DFT results

| Crystal | Symmetry | Case | Theory | Result |
|---|---|---|---|---|
| Co2C | #58 | Sb_Co, 1 in 16 | r²SCAN | a 4.088 Å; cell length b 4.542 Å; unit-cell edge length c 2.983 Å; average bond length at the dopant site (3 nearest neighbors) 2.428 Å; atomic volume change ΔΩ/Ω0 3.847 % |
| TiNb3CN3 | #160 | - | r²SCAN | formation energy per atom -1.24 eV/atom |
| (0 1 0)-oriented BaMgSi surface | #62 | 9.5 Å film | rMS-RPBEl | specific surface energy 0.70 J m-2 |
| TaPd | #129 | Ti_Pd, 1 in 16 | r²SCAN | a 3.286 Å; unit-cell edge length c 6.094 Å; average bond length at the dopant site (14 nearest neighbors) 2.952 Å; atomic volume change ΔΩ/Ω0 0.374 % |